Calculated properties

RbPb₂Br₅ [Fmmm, no. 69], indium on the lead site (In(Pb)), 1 in 8 | r2SCAN | lattice constant a: 11.95 Å | lattice constant b: 11.99 Å | c-axis length: 14.87 Å | average bond length at the dopant site (8 nearest neighbors): 3.212 Å | relative change in volume per atom: -0.219 %
Zr3O [P6322], Pb substituting for Zr, 1 in 18 | r2SCAN | substitutional energy: 0.9 eV